{"formula": "Li3AuGa2", "sg": "I41/amd", "xc": "DFT-r2SCAN", "average volume per atom [Å³/atom]": 14.7}
{"formula": "YAcWO6", "sg": "P312", "xc": "DFT-r2SCAN", "average volume per atom [Å³/atom]": 15.5}